Simulation summary

According to hybrid DFT (HSE06), Ca2Tc3O8 [No. 12] has a calculated minimum direct energy gap of 3.17 eV, a calculated density of 4.95 g cm⁻³ and a decomposition energy (negative if stable) of 13 meV per atom. At the DFT (r2SCAN) level, KNaTiF6 [P21/c] shows a calculated minimum direct energy gap of 5.54 eV.